LDA gives trigonal Ni2Mo3Nb4 (No. 164) (same cell size and shape as Nb4Mo3Ru2) a density of states within about 0.2 eV of the Fermi level of 1.222 states/eV per atom. As measured, MnRh (tetragonal CuAu (L1_0) type, P4/mmm) has an ordered moment of 2.3 μB (for Mn, 77 K, neutron diffraction). HSE gives cubic MnRh (No. 221) a density of states within about 0.2 eV of the Fermi level of 0.435 states/eV per atom, a spin polarisation near the Fermi level of 38.31 % and a largest spin moment on one atom of 4.088 μB. r²SCAN gives W3MoSi2 (Fmm2) (+2% uniaxial strain along [100], other dimensions held) a density of states within about 0.2 eV of the Fermi level of 0.600 states/eV per atom, an energy relative to the unstrained cell of 7.626 meV/atom and a uniaxial stress, positive in tension of 8.272 GPa. GFN1-xTB (tight binding) gives 1T-TiS2 (applied [1-100]–[11-20] shear of +3%) a density of states within about 0.2 eV of the Fermi level of 1.660 states/eV per atom, a mean Fermi velocity of 0.512 10⁵ m/s, an energy relative to the unstrained cell of 2.216 meV/atom and a shear stress of 1.349 GPa.